First-principles data

At the r2SCAN level, the scandium aluminum nitride Sc3AlN [Pm-3m, cubic] shows a density of states N(E) averaged over approximately E_F ± 0.2 eV of 0.460 states/eV per atom, a shear modulus (VRH average) of 92.84 GPa, an E_VRH of 219.8 GPa, a c11 of 240.2 GPa, a c12 of 53.75 GPa and a c44 of 92.58 GPa. Experiment gives Sc3AlN (Pm-3m) a Young's modulus of 249 GPa (cubic).

According to PBE0@PBE, GeSi2O6 [C2, monoclinic] has a computed smallest direct gap of 7.465 eV.

According to r2SCAN, Na3OCl [Pm-3m, cubic] (+2% biaxial strain in the (001) plane) (remark: without LO-TO splitting) has a highest Γ-point phonon frequency of 441 cm^-1.

At the PBEsol level, intermetallic HfAg [P4/nmm, tetragonal] shows a V/N of 19 Å³ per atom.

At the PBE0@PBE level, Na3BrI2 [P-3m1] (+1% biaxial strain in the (0001) plane) shows a computed smallest direct gap of 5.058 eV.

According to MACE-MPA-0 (machine-learned potential), zirconium diphosphide [Pnma, orthorhombic] (+3% uniaxial strain along [010]) has a strain energy E_s of 9.033 meV atom⁻¹ and a uniaxial normal stress (compression negative) of 5.875 GPa.

At the PBE level, Zr2SiGe [Pmmm, orthorhombic] (on the lattice of Ti2SiGe) shows a mean carrier speed at the Fermi energy of 6.061 10⁵ m/s.

At the HSE06@PBE level, La2NBr3 [Ibam] (at 3 GPa) shows a computed smallest direct gap of 4.282 eV.

According to PBE, CsRbPdHgI6 [P4/nmm, tetragonal] has a hole effective mass (harmonic mean over directions) of 1.299 m_e and an energy relative to the I-4m2 ordering of -0.709 meV atom⁻¹.

At the r2SCAN level, intermetallic Y2MnIrPb2 [P-4m2, tetragonal] (on the lattice of Y2MnCoPb2) shows a N(E_F) of 0.537 states/eV per atom, a near-E_F spin polarization of 65.00 % and a maximum atom-resolved spin moment of 3.966 Bohr magnetons.

At the PBE level, ZrTa4C5 [R-3m] (-2% biaxial strain in the (0001) plane) shows a density of states N(E) averaged over approximately E_F ± 0.2 eV of 0.278 states/eV per atom, a strain energy E_s of 17.87 meV atom⁻¹ and an avg. in-plane stress (+ = tension) of -12.66 GPa.

According to MACE-MPA-0 (machine-learned potential), the hafnium tin oxide HfSn2O6 [P-3m1, trigonal] has a V/N of 11 Å³ per atom.

According to GFN1-xTB (tight binding), HfSi7C8 [R3m] has a computed E_g of 1.5 eV.

According to PBEsol, the potassium nickel selenide KNi2Se2 [I4/mmm, tetragonal] (+0.8% biaxial strain in the (001) plane) has a density of states N(E) averaged over approximately E_F ± 0.2 eV of 1.053 states/eV per atom, a strain energy E_s of 0.537 meV atom⁻¹ and an avg. in-plane stress (+ = tension) of 0.517 GPa.

At the MACE-MPA-0 (machine-learned potential) level, an isolated sheet of Cu2SeTe shows a formation energy of -0.1 eV/atom.

At the PBEsol level, a sheet of LiSbSe2 shows an a-axis lattice constant of 3.978 Å, a nearest-neighbor distance averaged over all atoms of 2.663 Å, a thickness d from the bottommost to the topmost atom of 8.699 Å, a minimum first-shell distance around Se of 2.509 Å and a longest Se bond length in the first coordination shell of 2.945 Å.

According to PBE+D3(BJ), In2Al3NAs4 [Cm, monoclinic] has a formation energy of -0.3 eV/atom.

According to PET-OMat-S (machine-learned potential), C5Si [P3m1, trigonal] (+0.75% biaxial strain in the (0001) plane) has a V/N of 7 Å³ per atom.

At the r2SCAN level, Ge6SeTe5 [Cm] (remark: doubtful) shows an electron effective mass m* of 0.24 m_e.

At the WC level, Al4PN3 [Cm, monoclinic] shows a computed E_g of 0.3 eV.

At the PBE+SOC level, hexagonal tungsten mononitride [P-6m2, hexagonal] (+2.4% biaxial strain in the (0001) plane, other dimensions held) shows a density of states N(E) averaged over approximately E_F ± 0.2 eV of 0.594 states/eV per atom and a mean carrier speed at the Fermi energy of 5.895 10⁵ m/s.

At the r2SCAN level, CuAu-ordered Ga2PAs [P-4m2] shows a shear modulus (VRH average) of 56.60 GPa, an E_VRH of 138.7 GPa, a c11 of 177.5 GPa, a c12 of 27.57 GPa and a c13 of 55.39 GPa.

At the PBEsol level, the lithium copper sulfide LiCuS [P63/mmc, hexagonal] shows a hole effective mass (harmonic mean over directions) of 0.270 m_e.

At the PBEsol level, rock-salt SrTe [Fm-3m] (-1.2% biaxial strain in the (111) plane) shows a V/N of 36 Å³ per atom.